Crystal & Case & Functional & Remark & Voronoi spin population of the atom [electrons] & N_s↑ − N_s↓ in the atom's PAW sphere [electrons] & p-projected spin magnetization within the atom's PAW sphere [electrons] & N_d↑ − N_d↓ in the atom's PAW sphere [electrons] & f-projected spin magnetization within the atom's PAW sphere [electrons] \\
\hline
monoclinic hafnium dioxide & substitutional N on the O site next to substitutional La on the Hf site, charge -1, spin 1/2, on the O site with 4 Hf at a mean 2.20 Å, about C1 symmetry, nucleus: La with 6 O at 2.23 to 2.44 Å and 1 N at 2.42 Å, part of the defect, 2.42 Å from the atom with the most spin & DFT-HSE06 & this charge is never the stable one & 0.053 & 0.005 & 0.029 & 0.014 & 0.007 \\